DFT results

When the Mn-F pair (Mn on Al's site and F off-centre on a vacant Al site) in Al [Fm-3m] (108-site supercell, 3.41 Å apart, on lattice sites 3.99 Å apart, sharing 2 host neighbours, F beside 3 Al) is calculated with r²SCAN, the shortest F-Al distance is 1.92 Å and the displacement of F off the lattice site is 1.53 Å.